Task: estimate the r²SCAN result for trigonal InLaSrZn₃ (P3m1).
Answer: volume per atom 25.6 A^3/atom

Task: estimate the WC result for trigonal AgIn₃La₂ (P3m1) (pressure: 1.5 GPa).
Answer: mean density of states in a window of roughly ±0.2 eV centred on EF 0.234 states/eV per atom

Task: estimate the HSE result for monoclinic O₂STi₂ (C2) (remark: doubtful: the cell and its end members may not have kept one structure).
Answer: mixing energy relative to Ti₂O₃ and Ti₂S₃ in the Immm structure 187.9 meV per atom

Q: What does GGA-PBEsol give for tetragonal HfTi₂Zn₃ (P4/mmm) (remark: without LO-TO splitting)?
A: The highest Γ-point phonon frequency is 248 cm-1.

Task: estimate the SCAN+rVV10 result for ThTl2F6 (P-62m).
Answer: volume per atom 17.0 A^3/atom

In experiments on unstrained PtSn (B8_1, P63/mmc), the band gap is 0 eV (a metal, no gap).
Q: What does HSE give for cubic PtSn (P2₁3) (using the RhSn cell parameters)?
A: The theoretical energy band gap is 0.00 eV.

Q: What does GGA-PBEsol give for SrVF6 (R-3m) (on the lattice of BaVF6) (remark: without LO-TO splitting)?
A: The highest Γ-point phonon frequency is 588 cm-1.

Q: What does DFT-LDA give for cubic NW (Pm-3m)?
A: The mean density of states in a window of roughly ±0.2 eV centred on EF is 0.285 states/eV per atom.

Q: What does GGA-PBEsol give for BeCd2Te3 (Cc) (remark: without LO-TO splitting)?
A: The highest Γ-point phonon frequency is 442 cm-1.

Task: estimate the r²SCAN result for tetragonal AgCuIn₂Te₄ (I-4) (pressure: 4 GPa) (remark: without LO-TO splitting).
Answer: highest Γ-point phonon frequency 193 cm-1

Q: What does GGA-PBEsol give for monoclinic BaSb (C2/m) (remark: without LO-TO splitting)?
A: The highest Γ-point phonon frequency is 167 cm-1.

Task: estimate the rVV10 result for monoclinic ordered Ta₀.₅Nb₀.₅PtS₃Se (Cm).
Answer: mean density of states in a window of roughly ±0.4 eV centred on EF 0.420 states/eV per atom, GH 29.07 GPa, E_Hill 72.84 GPa, highest Γ-point phonon frequency of the simulation cell 386.1 cm-1, mixing energy relative to NbPtS₃Se and TaPtS₃Se in the Pm structure -0.301 meV per atom and VRH Poisson's ratio 0.253

Task: estimate the r2SCAN+rVV10 result for LaZrAs2 (R-3m).
Answer: mean density of states in a window of roughly ±0.2 eV centred on EF 0.425 states/eV per atom, average Fermi velocity 5.721 10⁵ m/s, direction-averaged ωp 4.273 eV, intraband plasma frequency ωp (E ∥ ab) 4.350 eV, ωp ∥ c 4.114 eV and ρ0λ averaged over transport directions 17.52 10⁻¹⁶ Ω m²

Q: What does PET-OMAD-S (machine-learned potential) give for orthorhombic AuInSb₂ (Pmm2)?
A: The GH is 19.09 GPa, the E_Hill is 52.42 GPa, the VRH Poisson's ratio is 0.373, the aggregate compressional wave velocity VP is 3.153 km s⁻¹, the transverse sound velocity vt of the polycrystalline aggregate is 1.419 km s⁻¹ and the ΘD (elastic) is 164.5 K.

Q: What does HSE give for hexagonal OS₂W (P6/mmm)?
A: The volume per atom is 22.4 A^3/atom.

Experimentally, unstrained CdSe (zincblende, F-43m) has a band gap of 1.7 eV (300 K).
Task: estimate the PBE0 result for zinc-blende CdSe (F-43m) (-3% uniaxial strain along [110]).
Answer: theoretical minimum direct band gap 2.042 eV, energy difference ΔE with respect to the unstrained lattice 3.963 meV per atom and uniaxial stress σ (positive in tension) -1.460 GPa

Task: estimate the HSE result for monoclinic AlNbO₄ (P2/c) (biaxial ε∥ = +2%, (100) plane).
Answer: theoretical minimum direct band gap 4.740 eV

Q: What does DSH give for monoclinic As₂NaO₇Y (C2) (under uniaxial strain of -2% in the [100] direction)?
A: The theoretical energy band gap is 8.21 eV.

Task: estimate the optB86b-vdW result for Au3Sn6BiSb2 (C2/m) (+1.5% uniaxial strain along [001], other dimensions held).
Answer: mean density of states in a window of roughly ±0.4 eV centred on EF 0.484 states/eV per atom

Task: estimate the r²SCAN result for tetragonal Ca₂LaRhSr (P4/mmm) (using the SrCa₂LaNi cell parameters).
Answer: out-of-plane (c-axis) ρλ product 20.92 10⁻¹⁶ Ω m²

Task: estimate the HSE result for Ga2Al2N3As (P3m1) (at 5 GPa).
Answer: mean density of states in a window of roughly ±0.2 eV centred on EF 0.071 states/eV per atom

Q: What does PET-OMAD-S (machine-learned potential) give for SrCaNI (P63mc)?
A: The min. optical phonon freq. at Γ (imag. as negative) is 47.08 cm-1, the mean phonon thermal conductivity κph at a temperature of 300 K is 2.530 W/m·K, the phonon thermal conductivity κph in the plane normal to c at 300 K is 3.043 W/m·K, the κL,c(300 K) is 1.503 W/m·K and the average lattice thermal conductivity of the isotopically pure crystal at 300 K is 2.534 W/m·K.

Q: What does r²SCAN give for monoclinic BiLaLi₂Se₄ (P2/m)?
A: The enthalpy of formation is -1.39 eV atom⁻¹.

Task: estimate the GGA-PBEsol result for Ca6S5Se (C2/m) (-3% uniaxial strain along [100]).
Answer: min. optical phonon freq. at Γ (imag. as negative) 125.6 cm-1, mean electronic dielectric constant ε∞ 5.371 and long-wavelength index of refraction (isotropic average) 2.317

Task: estimate the GGA-PBEsol result for triclinic AlPS₂Se₂ (P1).
Answer: electron effective mass 0.64 mₑ

Q: What does HSE give for cubic F₃InMg (Pm-3m)?
A: The enthalpy of formation is -2.82 eV atom⁻¹.

Q: What does HSE give for rhombohedral ordered Mg₀.₅Zn₀.₅Te (R3m)?
A: The theoretical minimum direct band gap is 2.285 eV.

Task: estimate the HISS result for orthorhombic GaRhTiW (Imm2).
Answer: volume per atom 14.6 A^3/atom

Q: What does r2SCAN+D3(BJ) give for trigonal HfPtSe₆Zr (P3m1)?
A: The min. optical phonon freq. at Γ (imag. as negative) is 19.77 cm-1.

Q: What does r²SCAN give for cubic Ir₇Ti (Fm-3m) (+2% equibiaxial strain in (001), other strain components zero)?
A: The min. optical phonon freq. at Γ (imag. as negative) is 92.77 cm-1.

Task: estimate the HSE result for orthorhombic Au₂CdHfSe₂Te₂ (Fmm2) (remark: without LO-TO splitting).
Answer: highest Γ-point phonon frequency 223 cm-1

Task: estimate the r²SCAN result for rhombohedral B₂BaHfO₆ (R-3) (under uniaxial strain of +2% in the [11-20] direction).
Answer: min. optical phonon freq. at Γ (imag. as negative) 76.53 cm-1